Simulation summary

We ran r2SCAN on an O atom (bonded to 1 Ga and 2 Zn; 3.86 Å from the defect) at interstitial H (charge +1; as a hydroxyl; nearest metals Zn at 2.4 Å, Zn at 2.6 Å, Zn at 2.6 Å, Zn at 3.0 Å and Ga at 3.0 Å) in amorphous Ga-Zn oxide (Ga:Zn = 1:5) (remark: such values missed their lab check; a learned potential made the glass) and found that its C_Q(¹⁷O) is 4.98 MHz and its electric field gradient asymmetry parameter is 0.61.
When an O atom (bonded to 1 In and 2 Ga at 1.81 to 2.20 Å) in low-density amorphous InGaZnO₄ (5.24 g/cm³) (defect-free, quenched sample 4) is calculated with HSE06 on r2SCAN geometries (remark: such values missed their lab check; a learned potential made the glass), the C_Q(¹⁷O) is 5.51 MHz.
When an O atom (of a hydroxyl; neighbours In at 2.24 Å (which has 6 O), In at 2.32 Å (3 O), In at 2.38 Å (6 O); H at 0.984 Å; 0.98 Å from the defect) at interstitial H (charge -1; as a hydroxyl; nearest metals In at 2.4 Å, In at 2.5 Å, In at 2.6 Å, In at 2.9 Å and In at 3.1 Å) in amorphous phase of In-Ga-Zn-O with 10:1:1 cation stoichiometry is calculated with LAK on r2SCAN geometries (remark: such values missed their lab check; a learned potential made the glass; it may ionize in a larger cell; metals trap two of the electrons, and in HSE06 such forms are almost never as stable as charge +1), the C_Q(¹⁷O) is -5.51 MHz and the electric field gradient asymmetry parameter is 0.23.
When an O atom (bonded to 1 In, 1 Ga and 1 Zn; 3.00 Å from the defect) at interstitial H (charge -1; as a hydroxyl; nearest metals Ga at 2.4 Å, Zn at 2.6 Å, In at 2.7 Å, In at 2.7 Å and Zn at 3.0 Å) in amorphous phase of In-Ga-Zn-O with 1:3:6 cation stoichiometry is calculated with HSE06 on r2SCAN geometries (remark: such values missed their lab check; a learned potential made the glass; metals trap two of the electrons, and in HSE06 such forms are almost never as stable as charge +1), the C_Q(¹⁷O) is 2.56 MHz.
When an O atom (bonded to 2 In, 1 Ga and 1 Zn; 2.83 Å from the defect) at interstitial H (charge +1; as a hydroxyl; nearest metals In at 2.5 Å, Ga at 2.7 Å, In at 2.7 Å, In at 2.9 Å and Ga at 2.9 Å) in amorphous phase of In-Ga-Zn-O with 2:1:2 cation stoichiometry is calculated with LAK on r2SCAN geometries (remark: such values missed their lab check; a learned potential made the glass), the C_Q(¹⁷O) is -2.29 MHz.
When an O atom (bonded to 3 In and 1 Ga at 1.88 to 2.48 Å) in amorphous phase of In-Ga-Zn-O with 2:2:1 cation stoichiometry (defect-free, quenched sample 5) is calculated with r2SCAN with semicore states (remark: such values missed their lab check; a learned potential made the glass), the C_Q(¹⁷O) is -3.66 MHz.
When an O atom (bonded to 2 In and 1 Ga; 3.03 Å from the defect) at interstitial H (charge -1; as a hydroxyl; nearest metals In at 2.6 Å, In at 2.6 Å, In at 2.6 Å, In at 2.8 Å and In at 3.1 Å) in a-In-Ga-O (cation ratio In:Ga = 3:1) is calculated with LAK on r2SCAN geometries (remark: such values missed their lab check; a learned potential made the glass; it may ionize in a larger cell; metals trap two of the electrons, and in HSE06 such forms are almost never as stable as charge +1; includes a lasting rearrangement of the glass), the C_Q(¹⁷O) is 3.17 MHz.
When an O atom (bonded to 3 Ga at 1.86 to 1.89 Å) in amorphous phase of In-Ga-Zn-O with 1:3:2 cation stoichiometry (defect-free, quenched sample 5) is calculated with HSE06 on r2SCAN geometries (remark: such values missed their lab check; a learned potential made the glass), the C_Q(¹⁷O) is 6.40 MHz.